Calculated properties

orthorhombic Na2Bi2O2SSe (Cmm2), Cmm2 order by SCAN+rVV10 (remark: doubtful: it includes the strain energy of another functional's geometry) => formation energy -1.00 eV/atom
ScAgCu4 (F-43m) by PBEsol => formation energy -0.22 eV/atom